Calculated properties

HSE06 hybrid DFT run on trigonal F6InNaSr (P312), using the NaSrGaF6 cell parameters (remark: without LO-TO splitting) finished: highest optical phonon frequency at Γ = 532 cm-1